Simulation summary

Calculations on monoclinic Hg₂SrZnO₄ in P2/m with DFT (PBEsol) yield a m_e* of 0.48 m_e.
Calculations on a 2D sheet of monoclinic PdTeO₃ in P2₁/m (1 layer) with HISS+SOC yield a m_e* of 1.34 m_e.
With DFT-LDA, we obtain for tetragonal Cs₂GeF₂Cl₄ in I4/mmm a m_e* of 0.80 m_e.
Calculations on half-Heusler ZrNiGe in F-43m with DFT (PBEsol) yield a m_e* of 0.66 m_e.
With DFT (PBEsol), we obtain for Al5PSbAs3 in Cm a m_e* of 0.32 m_e.
With hybrid DFT (HSE06), we obtain for chalcopyrite cadmium silicon arsenide a m_e* of 0.08 m_e.
With DFT-LDA, we obtain for monoclinic LaYSc₂O₈ in Cm a m_e* of 1.66 m_e.
Calculations on monoclinic ordered YSc₃Al₀.₅Ga₀.₅N₅ in C2 with DFT (r2SCAN) yield a m_e* of 0.32 m_e.